Computed values

wurtzite AlN with Ga on 8.33% of the cation sites and Gd on 8.33% of the cation sites (stress-free, one quasi-random Al40Ga4Gd4N48 cell, uniform polarization reversal through the layered hexagonal structure) was studied in r²SCAN, where its spontaneous polarization (half the charge switched along c) equals 128.1 μC/cm².
Within GGA-PBEsol, Ga-doped wurtzite Zn0.67Mg0.33O with Ga on 4.17% of cation sites and charge-compensating vacancies on 2.08% of cation sites (no applied stress, one quasirandom Zn29Mg16Ga2O48 supercell, single-domain homogeneous reversal by way of the h-BN-type structure) is found to have a spontaneous polarization (half the charge switched along c) of 81.4 μC/cm².
Within r2SCAN+rVV10, magnesium-doped wurtzite ZnS (8.33% of cation sites) (no applied stress, one quasirandom Zn44Mg4S48 supercell, single-domain homogeneous reversal by way of the h-BN-type structure) is found to have a spontaneous polarization (half the charge switched along c) of 63.4 μC/cm², a mean travel of the anions relative to the cations of 1.569 Å and an effective charge of an anion over its travel of -1.98 e.
Within r2SCAN+rVV10, wurtzite AlN with Zn on 4.17% of the cation sites and O on 4.17% of the anion sites (stress-free, one quasi-random Al46Zn2N46O2 cell, uniform polarization reversal through the layered hexagonal structure) is found to have a spontaneous polarization (half the charge switched along c) of 133.1 μC/cm², a mean travel of the anions relative to the cations of 1.186 Å and an effective charge of an anion over its travel of -2.92 e.